| compound | symmetry | method | remark | result |
|---|---|---|---|---|
| CuInTe2 | I-42d | HSE06 + spin-orbit coupling | - | undoped Seebeck coefficient at 600 K -421 μV K⁻¹; undoped Seebeck coefficient at 900 K -261 μV K⁻¹ |
| HgAg2SiTe4 | No. 121 | r2SCAN + spin-orbit coupling | The undoped crystal's own electrons and holes change the coefficient by 10 μV/K or more up to 10¹⁸ per cm³ at 300 K, up to 10¹⁹ at 600 K and up to 10²⁰ at 900 K, and the second set's often at heavier doping and lower temperature too. Those values, of which some even have their sign reversed, hang on the gap, and on giving electrons and holes the same relaxation time. r2SCAN usually makes a gap too narrow. HSE06 gives these bands a gap of 0.48 eV | undoped a-axis Seebeck coefficient at 300 K -149 μV K⁻¹; undoped a-axis Seebeck coefficient at 600 K -155 μV K⁻¹; undoped a-axis Seebeck coefficient at 900 K -147 μV K⁻¹; intrinsic Seebeck coefficient along the c axis at 300 K -118 μV K⁻¹; intrinsic Seebeck coefficient along the c axis at 600 K -68 μV K⁻¹; intrinsic Seebeck coefficient along the c axis at 900 K -31 μV K⁻¹ |